DFT results

At the r²SCAN level, S-substituted 4H-SiC (P63mc, 2.78% of Si atoms replaced, dopant density 1.3×10²¹ cm⁻³) (periodic array of neutral dopants, site beside 4 C (hexagonal), at the undoped r2SCAN lattice, site symmetry m) (remark: not checked against measurements; another form is close in energy, and other methods may prefer it) shows a mean nearest-neighbor distance of S of 1.998 Å, a shortest nearest-neighbor distance of S of 1.791 Å, a longest nearest-neighbor distance of S of 2.587 Å, a displacement of S from the lattice site of 0.60 Å, a mean nearest-neighbor distance of the replaced atom in the undoped host of 1.888 Å and a mean linear lattice strain if the cell were freed of 0.112 %. At the transition-state theory on HSE06-D3(BJ)//r²SCAN+rVV10 level, the reaction O-Ta(NMe2)2(OH)2* + H2O → O-Ta(NMe2)(OH)3* + HNMe2 (co-reactant's ligand exchange; following O-H* + Ta(NMe2)5 → O-Ta(NMe2)4* + HNMe2 and then O-Ta(NMe2)4* + H2O → O-Ta(NMe2)3(OH)* + HNMe2 and then O-Ta(NMe2)3(OH)* + H2O → O-Ta(NMe2)2(OH)2* + HNMe2; the grafted Ta is bonded to one O and one OH of the surface) on low-cristobalite SiO$_2$(101) carrying 4.9 single (Q³) SiOH groups per 100 Å² (1.63 nm² cell) (remark: r2SCAN+rVV10 missed its lab check on barriers; the products lie above the transition state) shows a log10 of the rate of crossing the barrier in s⁻¹ (from the gas at 1 Torr, per free site, 200 °C) of 4.8, a log10 of the rate of crossing the barrier in s⁻¹ (from the gas at 1 Torr, per free site, 300 °C) of 4.3, a log10 of the rate of crossing the barrier in s⁻¹ (from the gas at 1 Torr, per free site, 400 °C) of 3.9, a log10 of the rate constant of crossing the barrier in s⁻¹ (from the adsorbed state, 100 °C) of 7.6, a log10 of the rate constant of crossing the barrier in s⁻¹ (from the adsorbed state, 200 °C) of 8.6 and a log10 of the rate constant of crossing the barrier in s⁻¹ (from the adsorbed state, 300 °C) of 9.2. According to r²SCAN, a Zn atom (bonded to 4 O; 3.31 Å from the defect) at an O vacancy (charge +2; the missing O was bonded to 2 In and 2 Zn; nearest metals Zn at 2.0 Å, In at 2.4 Å, Zn at 2.6 Å, In at 2.9 Å and Zn at 3.3 Å) in non-crystalline In-Zn oxide of metal composition In:Zn = 1:5 (remark: such values missed their lab check; a learned potential made the glass) has a quadrupole coupling C_Q of ⁶⁷Zn of 18.3 MHz and a field-gradient asymmetry η of 0.77. According to ωB97X-D3(BJ), the metathesis reaction Pt(CH$_2$CHCH$_2$)$_2$ + AlH$_3$ → PtH(CH$_2$CHCH$_2$) + AlH$_2$(CH$_2$CHCH$_2$) in the gas phase has a Pt-H distance (new bond in the first product) of 1.61 Å, a Pt-H Mayer bond order (new bond in the first product) of 0.93, a Hirshfeld charge on the Pt in the first product of 0.15 e, a Al-C distance (new bond in the second product) of 2.01 Å, a Al-C Mayer bond order (new bond in the second product) of 1.56 and a Hirshfeld charge on the Al in the second product of 0.39 e. At the r²SCAN level, the H$_\text{i}$-V$_\text{Ge}$ complex in zinc blende Si$_{0.5}$Ge$_{0.5}$ (an ordered alloy, net spin 1 μB at charge 0 and 0 μB at charge -1) (remark: the same atoms are lower as another defect; the spin is unsure) shows a mass-weighted displacement ΔQ between the charge states (0/-1) of 5.30 amu^½ Å and a largest displacement of an atom between the charge states (0/-1) of 0.51 Å. At the PBEsol + non-self-consistent spin-orbit coupling on rescaled r²SCAN geometries level, a free-standing 0.88 nm thick (110) film of Os2Al3 (I4/mmm) (4 atomic layers, 300 K, current along [1-10]) (remark: not checked against measurements) shows a ballistic conductance per width (Fermi level shifted by -0.2 eV) of 6.31 G₀/nm, a ballistic conductance per width (Fermi level shifted by -0.1 eV) of 6.91 G₀/nm, a ballistic conductance per width (Fermi level shifted by +0.1 eV) of 4.82 G₀/nm and a ballistic conductance per width (Fermi level shifted by +0.2 eV) of 4.25 G₀/nm. At the r²SCAN on HSE06 geometries level, the Si$_\text{Y}$-Al$_\text{Y}$ complex in cubic Y$_2$O$_3$ (charge 0, spin 1/2, on the Y site with 6 O at a mean 2.28 Å and the Y site with 6 O at a mean 2.28 Å, about C1 symmetry, nucleus: O with 4 Y at 2.23 to 2.29 Å, 4.26 Å from the atom with the most spin) (remark: this charge is never the stable one; in a test radical the isotropic part was over 25% off the all-electron value) shows an isotropic ¹⁷O hyperfine coupling a of -18.8 MHz and an axial ¹⁷O hyperfine coupling b (A∥ = a + 2b) of -3.65 MHz. According to transition-state theory on RPBE with rev-vdW-DF2's prefactor, a single Al adatom on clean RuO$_2$(110) (remark: the same calculation in r2SCAN+rVV10 missed its lab check on barriers; the slab's magnetism may be an artefact) has a rate per path of hopping in the easiest direction (25 °C) of 810000 s⁻¹, a rate per path of hopping in the easiest direction (100 °C) of 3.2e+07 s⁻¹, a rate per path of hopping in the easiest direction (250 °C) of 2.2e+09 s⁻¹ and a rate per path of hopping in the easiest direction (400 °C) of 2.3e+10 s⁻¹. At the r²SCAN+rVV10//rev-vdW-DF2 level, the reaction Ru(chd)(CO)* → Ru(chd)* + CO* on Al/Ru-terminated RuAl(110) (chd: 1,3-cyclohexadiene) (remark: this method puts whole depositions too far uphill; the slab's lower magnetic state isn't used) shows a reaction energy (each species adsorbed separately) of 0.01 eV. According to RPBE, InAs (F-43m) (in compression along [111], other stresses relaxed) has a true compressive stress (at 12% compressive strain) of 8.70 GPa, a true compressive stress (at 14% compressive strain) of 9.57 GPa, a true compressive stress (at 16% compressive strain) of 10.6 GPa and a true compressive stress (at 18% compressive strain) of 11.4 GPa. According to LC-ωPBE-D3(BJ)/SMD//B3LYP-D4, the aqueous cleavage of the Si-Si bond of Si(OH)-Si at a corner of a ten-atom cage cut from silicon and capped with H, as on a (111) face (a cluster model of silicon) by water (helped by H3PO4) (3 further explicit waters, etchant at 1 mol/L, associative path) (remark: this method missed its lab check; the change with temperature is unreliable) has a log10 of the Eyring rate per bond in s⁻¹ (80 °C, 1 mol/L of etchant) of -6.4 and a log10 of the Eyring rate per bond in s⁻¹ (160 °C, 1 mol/L of etchant) of -4.7. According to r²SCAN+rVV10//rev-vdW-DF2, the reaction Rh(MeCp)(chd)* + O* → Rh(cyclo[C(CH2)CHCHCHCH])(chd)* + OH* on Rh(111) precovered with 7.6 O per nm² (1.57 nm² cell, chd: 1,3-cyclohexadiene) (remark: the same calculation in rev-vdW-DF2 missed its lab check on clean surfaces' barriers; includes a transfer of charge that depends on the cell, and is probably overstated; the layer has a lower arrangement that the search missed; the layer rearranges into a higher form than its reference, and a lower one may exist; the search may have missed a lower arrangement of the layer; the slab's lower magnetic state isn't used) has an activation barrier from the separately adsorbed reactants of 1.06 eV. At the r²SCAN+rVV10 level, GaMe3 adsorbed on Ge(111), with one H on each top Ge atom (coverage 0.80 per nm², intact) shows a shortest bond from adsorbate Ga to surface H of 2.08 Å. According to B3LYP-D4/C-PCM, TS1 for cleavage of the Si–N bond of Si(NH$_2$)$_3$–NH$_2$ (silicon nitride cluster model) by aqueous HF (no further explicit waters, etchant at 1 mol/L, associative path; at this point: Si-F forms and H transfer) has a Si-N distance (bond to the leaving group) of 1.866 Å, a magnitude of the imaginary frequency of 196 cm-1, a Si-F distance (forming bond) of 2.403 Å and an angle between the forming bond and the bond to the leaving group of 71 degrees. At the DD-PBE0 on HSE06 geometries level, the B$_\text{Si}$-B$_\text{Si}$ complex in sinoite (Si$_2$N$_2$O) (charge -1, spin 1/2, about C1 symmetry) shows a net spin on all the B atoms of -0.02 electrons, a net spin on all the N atoms of 0.95 electrons, a net spin on all the O atoms of 0.07 electrons and a net spin on all the Si atoms of 0.01 electrons. According to BEEF-vdW on rev-vdW-DF2 geometries, an ordered monolayer of the phosphonic acid C12H24F3O3P (R-PO(OH)2 → RPO3H* + ½ H2, R = 12,12,12-trifluorododecyl) on bare Ta(110) substrate (3.26 molecules per nm², 1 per cell) (remark: not checked against measurements) has a reaction energy per molecule (from the uncoated surface and the gas, negative if favourable) of -3.66 eV and a work function of the uncoated surface of 5.00 eV. At the LDA on r²SCAN+rVV10 geometries level, a shorted metal-ferroelectric-metal structure of Pca2_1 HfO$_2$(001) with Ti-terminated TiN(111) as top and bottom electrodes (8 cation planes thick, rock-salt TiN strained to fit the film, abrupt single-domain model, polarization counted from cubic fluorite, with 1 O added for each outermost cation at its top interface, polarized toward the top interface) (remark: not checked against measurements) shows a shift of the top interface's electron barrier from the stoichiometric interface's of -0.34 eV. At the r²SCAN level, nickel interstitial in amorphous Al$_3$O$_3$N (charge +2, mean over cells' lowest sites) (remark: this method missed its lab check; a learned potential made the glass) shows a distance from Ni to its nearest atom of 1.93 Å. According to rev-vdW-DF2, dissociation of adsorbed cyclo[CH(SiCl)CHCHCHCH] into adsorbed Cp and adsorbed SiCl on Sc/Si-terminated ScSi(010), with axes c < a < b (remark: not checked against measurements; a bond is so stretched that an adsorbate may be little more than its pieces) has a reaction energy (each species adsorbed separately) of -2.11 eV. According to r²SCAN, interstitial N at the coincidence interface of Si-terminated CoSi2(111) with N-terminated wurtzite AlN(000-1) (one solute atom per 1.10 nm², matched at 9:13 surface cells, rotated by 13.9°, AlN strained by 0.7% and 0.7%) (remark: this method missed its lab check; an idealized interface, with no sites tried inside the AlN; the conductor would break within itself first) has a Rice-Wang change in the work of separation per solute atom (negative if embrittling) (solute on the CoSi2 fracture surface) of 1.04 eV. At the HSE06 ΔSCF on r²SCAN+rVV10 geometries level, a C atom (in C5H16NSi, which has no bond to the surface; bonded to 3 H and N; C-N 1.48 Å) of reacted SiMe3(NMe2) (turned into C5H16NSi (with H from the slab, with no bond to the surface)) on a-Ta$_2$O$_5$ (4.7 OH/nm²) (coverage 0.79 per nm²) (remark: its lab check passed, but had no case like this; one small patch, and a learned potential made the glass; the surface is metastable, as it has a lower form; other products may be lower) shows a core-level C 1s binding energy (from the vacuum level of the adsorbate-free surface, calibrated to one measured line) of 292.01 eV. According to r²SCAN+rVV10, the reaction Mg-O + NH3 → Mg-NH2 + H-O of one molecule with one Mg-O bond in CaMgSi$_2$O$_6$ (amorphous) (at one 1.97 Å bond picked for a low product, with the attacked Mg bonded to 4 O, and the leaving O to 1 Si and 2 Mg at angles of 112° and 125° to the bond) (remark: this method missed its lab check on reaction energies; a learned potential made the glass; other bonds change too; the search is unsure in glasses with a metal; the attacked bond doesn't fully break) has a free energy of reaction (each gas at 1 bar, 25 °C) of 0.74 eV, a free energy of reaction (each gas at 1 bar, 400 °C) of 1.36 eV and a free energy of reaction (each gas at 1 bar, 900 °C) of 2.15 eV. According to HSE06 on r²SCAN geometries, a Zn atom (bonded to 4 O; 2.48 Å from the defect) at interstitial H (charge -1; as a hydroxyl; nearest metals Zn at 2.5 Å, Ga at 2.5 Å, Zn at 2.6 Å, Zn at 2.7 Å and Zn at 3.0 Å) in non-crystalline Ga-Zn oxide of metal composition Ga:Zn = 1:2 (remark: such values missed their lab check; a learned potential made the glass; metals trap two of the electrons, and in HSE06 such forms are almost never as stable as charge +1; includes a lasting rearrangement of the glass) has a quadrupole coupling C_Q of ⁶⁷Zn of 28.9 MHz. At the TASK level, a regular As–As bond with a single additional N atom, near the Al$_2$O$_3$/As-terminated In$_{0.5}$Ga$_{0.5}$As(001) interface (1.2 Å into the In0.5Ga0.5As from interface 1, the upper As-terminated (001) face of In0.5Ga0.5As against Al2O3) (remark: one site in one model; shallow levels aren't counted; includes a wider rearrangement of the stack) shows a stable charge with the Fermi level at the VBM of In0.5Ga0.5As of 1 e and a stable charge with the Fermi level at the CBM of In0.5Ga0.5As of -1 e.